Computed values

PBEsol gives substitutional Li on the Mo site (site 1 of 2) in alpha-NiMoO4 (on 1 of 4 sublattice sites) a net spin magnetization integrated over the cell of 7 μ_B and a maximum site-projected spin moment of 1.490 μ_B.
r2SCAN gives a neutral N vacancy defect (site 2 of 3) in ScGa3Al2N6 in P-4m2, No. 115 (48 atoms/cell) (remark: doubtful: the moment doesn't fit the electron count, so bands are partly filled on this k-mesh) a net spin magnetization integrated over the cell of 0.560 μ_B and a maximum site-projected spin moment of 0.050 μ_B.